* HfSiYOx glass (Hf:Si:Y = 59:23:18): r2SCAN+rVV10 (remark: a learned potential made the glass) Cahill minimum lattice thermal conductivity at 300 K 0.93 W/(m K), κ_min (Cahill-Pohl, high-T limit) 1.0 W/(m K), longitudinal elastic wave speed 4.94 km s⁻¹, transverse sound velocity v_t 2.62 km s⁻¹
* GeSeS glass (atomic ratio Ge:Se:S = 50:25:25): r2SCAN+rVV10 (remark: a learned potential made the glass; its conductivities tend to be high) Cahill minimum lattice thermal conductivity at 300 K 0.42 W/(m K), κ_min (Cahill-Pohl, high-T limit) 0.43 W/(m K), longitudinal elastic wave speed 3.12 km s⁻¹, transverse sound velocity v_t 1.76 km s⁻¹
* HfLaSiOx glass (Hf:La:Si = 38:33:29): r2SCAN+rVV10 (remark: a learned potential made the glass) Cahill minimum lattice thermal conductivity at 300 K 0.81 W/(m K), κ_min (Cahill-Pohl, high-T limit) 0.88 W/(m K), longitudinal elastic wave speed 4.55 km s⁻¹, transverse sound velocity v_t 2.31 km s⁻¹
* Ge–As–Sb–Te glass (30 at.% Ge, 12 at.% As, 13 at.% Sb and 45 at.% Te): r2SCAN+rVV10 (remark: a learned potential made the glass; its conductivities tend to be high) Cahill minimum lattice thermal conductivity at 300 K 0.29 W/(m K), κ_min (Cahill-Pohl, high-T limit) 0.29 W/(m K), longitudinal elastic wave speed 2.48 km s⁻¹, transverse sound velocity v_t 1.38 km s⁻¹
* ZrLaOx glass (Zr:La = 78:22): r2SCAN+rVV10 (remark: a learned potential made the glass) Cahill minimum lattice thermal conductivity at 300 K 0.97 W/(m K), κ_min (Cahill-Pohl, high-T limit) 1.1 W/(m K), longitudinal elastic wave speed 5.43 km s⁻¹, transverse sound velocity v_t 2.81 km s⁻¹
* HfLaAlSiOx glass (Hf:La:Al:Si = 37:31:25:7): r2SCAN+rVV10 (remark: a learned potential made the glass) Cahill minimum lattice thermal conductivity at 300 K 0.88 W/(m K), κ_min (Cahill-Pohl, high-T limit) 0.98 W/(m K), longitudinal elastic wave speed 4.92 km s⁻¹, transverse sound velocity v_t 2.54 km s⁻¹
* amorphous As6Se94: r2SCAN+rVV10 (remark: a learned potential made the glass; its conductivities tend to be high) Cahill minimum lattice thermal conductivity at 300 K 0.22 W/(m K), κ_min (Cahill-Pohl, high-T limit) 0.23 W/(m K), longitudinal elastic wave speed 1.97 km s⁻¹, transverse sound velocity v_t 1.02 km s⁻¹
* TiAlTeOx glass (Ti:Al:Te = 50:20:30): r2SCAN+rVV10 (remark: a learned potential made the glass) Cahill minimum lattice thermal conductivity at 300 K 0.96 W/(m K), κ_min (Cahill-Pohl, high-T limit) 1.1 W/(m K), longitudinal elastic wave speed 5.02 km s⁻¹, transverse sound velocity v_t 2.81 km s⁻¹